Calculated properties

GaBr$_2$I (P6$_3$/mmc, No. 194), (11$\bar{2}$0) in-plane biaxial strain of -1.5%, no out-of-plane cell relaxation
functional: r2SCAN
calculated energy gap: 1.14 eV

GaAlAs2 (P3m1), +0.5% biaxial strain in the (0001) plane
functional: optPBE-vdW
calculated energy gap: 0.47 eV

Ca2AgAs (Fm-3m)
functional: HLE16
calculated energy gap: 0.00 eV

Ca$_2$PtCu$_3$ (R$\bar{3}$m, No. 166)
functional: HSE06
calculated energy gap: 0.00 eV